| Crystal | Symmetry | Case | Functional | Electron affinity [eV] |
|---|---|---|---|---|
| BaCd2P2 | P-3m1 | (10-11) surface, 10.3 Å film | r2SCAN | 2.4 |